Simulation summary

Calculations on Ge<sub>2</sub>SiC [R3m, #160] with GFN1-xTB (tight binding) yield an electronic DOS in a window of about ±0.4 eV centered on the Fermi energy of 0.139 states/eV per atom.

Calculations on Sr<sub>2</sub>CaNi<sub>7</sub>B<sub>2</sub> [C2/m, #12] with GGA-PBEsol yield an electronic DOS in a window of about ±0.4 eV centered on the Fermi energy of 0.386 states/eV per atom.

Calculations on Zr<sub>3</sub>MoVRuSi<sub>3</sub> [Pm, #6] with GGA-PBEsol yield an electronic DOS in a window of about ±0.4 eV centered on the Fermi energy of 0.817 states/eV per atom, a spin polarization near E<sub>F</sub> of -7.47 %, a maximum site-projected spin moment of 0.765 Bohr magnetons and an energy of mixing ΔE<sub>mix</sub> (reference states: Zr<sub>3</sub>MoRu<sub>2</sub>Si<sub>3</sub> and Zr<sub>3</sub>MoV<sub>2</sub>Si<sub>3</sub>, both in space group Amm2) of 19.34 meV/atom.

With r²SCAN, we obtain for Zr3RuRh2 [P-3m1] an electronic DOS in a window of about ±0.4 eV centered on the Fermi energy of 0.840 states/eV per atom.

Calculations on HfZrSeSTe2 [C2/m] with rev-vdW-DF2 yield an electronic DOS in a window of about ±0.4 eV centered on the Fermi energy of 0.291 states/eV per atom and an energy of mixing ΔE<sub>mix</sub> (reference states: HfZrSe<sub>2</sub>Te<sub>2</sub> and HfZrS<sub>2</sub>Te<sub>2</sub>, both in space group P-3m1) of 1.061 meV/atom.

Calculations on WV<sub>3</sub>Se<sub>8</sub> [Cm, #8] with rev-vdW-DF2 yield an electronic DOS in a window of about ±0.4 eV centered on the Fermi energy of 0.545 states/eV per atom, a spin polarization near E<sub>F</sub> of -0.53 % and a maximum site-projected spin moment of 0.770 Bohr magnetons.

With GGA-PBEsol, we obtain for Pd<sub>Cu</sub> in BaCu<sub>2</sub>Al<sub>3</sub> [P6/mmm, #191] (1/12 substitution) an electronic DOS in a window of about ±0.4 eV centered on the Fermi energy of 0.391 states/eV per atom.

With BEEF-vdW, we obtain for neutral Ar<sub>i</sub> in SrPd<sub>2</sub>In [P6<sub>3</sub>/mmc, #194] (supercell of 32 atoms) an electronic DOS in a window of about ±0.4 eV centered on the Fermi energy of 0.451 states/eV per atom.

With GGA-PBEsol, we obtain for LaCuAuGe2 [I-4m2] an electronic DOS in a window of about ±0.4 eV centered on the Fermi energy of 0.274 states/eV per atom.

Calculations on As substituting for N (site 4 of 4) in Nb4W3C3N4 [P3m1] (25% As) with MS2 yield an electronic DOS in a window of about ±0.4 eV centered on the Fermi energy of 0.274 states/eV per atom.

Calculations on MoIr<sub>3</sub> [P6<sub>3</sub>/mmc, #194] with HSE yield an electronic DOS in a window of about ±0.4 eV centered on the Fermi energy of 0.484 states/eV per atom.

With vdW-DF-cx, we obtain for Sr substituting for La in LaCoIn5 [P4/mmm] (1 in 4) an electronic DOS in a window of about ±0.4 eV centered on the Fermi energy of 0.476 states/eV per atom.

With HSE, we obtain for Si<sub>Al</sub> (11-fold site) in CrPt<sub>2</sub>Al<sub>4</sub> [C2/m, #12] (1/24 substitution) an electronic DOS in a window of about ±0.4 eV centered on the Fermi energy of 0.146 states/eV per atom and a maximum site-projected spin moment of 3.526 Bohr magnetons.

Calculations on Nb<sub>Ta</sub> in ZrTaS<sub>2</sub>Te<sub>2</sub> [P3m1, #156] (1/4 substitution) with BEEF-vdW yield an electronic DOS in a window of about ±0.4 eV centered on the Fermi energy of 0.491 states/eV per atom.

With LDA, we obtain for ordered Mg<sub>0.5</sub>Zn<sub>0.5</sub>La<sub>2</sub> [P4/mmm, #123] an electronic DOS in a window of about ±0.4 eV centered on the Fermi energy of 1.293 states/eV per atom.

With GGA-PBEsol, we obtain for Ga<sub>Al</sub> (site 8 of 15) in Co<sub>4</sub>Al<sub>13</sub> [Pnnm, #58] (1/78 substitution) an electronic DOS in a window of about ±0.4 eV centered on the Fermi energy of 0.318 states/eV per atom.

Calculations on neutral Y<sub>Sn</sub> (12-fold site) in Y<sub>2</sub>Sn<sub>3</sub>Sb [I4<sub>1</sub>/amd, #141] (supercell of 24 atoms) with HSE yield an electronic DOS in a window of about ±0.4 eV centered on the Fermi energy of 0.372 states/eV per atom.

With r²SCAN, we obtain for neutral Va<sub>Ru</sub> (site 1 of 2) in PbSnRu<sub>2</sub>O<sub>6</sub> [R3, #146] (supercell of 30 atoms) an electronic DOS in a window of about ±0.4 eV centered on the Fermi energy of 0.345 states/eV per atom, a spin polarization near E<sub>F</sub> of -69.00 %, a net spin magnetisation per cell of 7.937 Bohr magnetons and a maximum site-projected spin moment of 1.129 Bohr magnetons.

With r2SCAN+SOC, we obtain for Sn<sub>Cd</sub> (6-fold site) in Au<sub>3</sub>Cd<sub>5</sub> [C2/c, #15] (1/20 substitution) (remark: doubtful) an electronic DOS in a window of about ±0.4 eV centered on the Fermi energy of 0.244 states/eV per atom.

With GGA-PBEsol, we obtain for La<sub>2</sub>Rh<sub>2</sub>Au [Cmmm, #65] an electronic DOS in a window of about ±0.4 eV centered on the Fermi energy of 0.630 states/eV per atom.

With r2SCAN+SOC, we obtain for MgScRhPt [F-43m, #216] (remark: doubtful) an electronic DOS in a window of about ±0.4 eV centered on the Fermi energy of 0.351 states/eV per atom.

Calculations on Ta<sub>8</sub>Nb<sub>2</sub>C<sub>7</sub>S [C2/m, #12] (intermediate pair) with r2SCAN+SOC yield an electronic DOS in a window of about ±0.4 eV centered on the Fermi energy of 0.346 states/eV per atom.

Calculations on SrPt<sub>3</sub>Ga<sub>4</sub> [P4/mmm, #123] with HSE yield an electronic DOS in a window of about ±0.4 eV centered on the Fermi energy of 0.346 states/eV per atom, a Voigt–Reuss–Hill shear modulus of 23.61 GPa, a VRH-averaged elastic modulus E of 65.82 GPa, a single-crystal elastic constant C11 of 146.0 GPa, a single-crystal elastic constant C12 of 68.93 GPa and a single-crystal elastic constant C13 of 91.59 GPa.

With r²SCAN, we obtain for Ca8Mg2In [Imm2] an electronic DOS in a window of about ±0.4 eV centered on the Fermi energy of 0.825 states/eV per atom.

With GGA-PBEsol, we obtain for ZrRuFeSn [P-43m, #215] an electronic DOS in a window of about ±0.4 eV centered on the Fermi energy of 0.353 states/eV per atom.

Calculations on Si<sub>P</sub> in CsGaP [Immm, #71] (1/10 substitution) with LDA yield an electronic DOS in a window of about ±0.4 eV centered on the Fermi energy of 0.260 states/eV per atom.

Calculations on Ga substituting for Zn (site 1 of 2) in MgZn4 [C2/m] (1 in 24) with r²SCAN (remark: doubtful) yield an electronic DOS in a window of about ±0.4 eV centered on the Fermi energy of 0.283 states/eV per atom.

Calculations on Bi<sub>Sb</sub> in Cu<sub>3</sub>SbS<sub>4</sub> [Pmn2<sub>1</sub>, #31] (1/4 substitution) with HSE yield an electronic DOS in a window of about ±0.4 eV centered on the Fermi energy of 0.297 states/eV per atom.

Calculations on a neutral Sn-on-Ge antisite (site 2 of 6) in Sn2Ge3 [Cm] (30-atom cell) with HISS yield an electronic DOS in a window of about ±0.4 eV centered on the Fermi energy of 0.030 states/eV per atom.

Calculations on In<sub>Al</sub> in W<sub>3</sub>Al [Pm-3n, #223] (1/8 substitution) with r²SCAN yield an electronic DOS in a window of about ±0.4 eV centered on the Fermi energy of 0.374 states/eV per atom.

Calculations on neutral Va<sub>Sb</sub> in Pt<sub>2</sub>BiSb [P-6m2, #187] (supercell of 32 atoms) with r²SCAN yield an electronic DOS in a window of about ±0.4 eV centered on the Fermi energy of 0.468 states/eV per atom.

With GGA-PBEsol, we obtain for a neutral Ge-on-Ni antisite in Pt2Ni2GeSi [P4mm] (24-atom cell) an electronic DOS in a window of about ±0.4 eV centered on the Fermi energy of 0.409 states/eV per atom.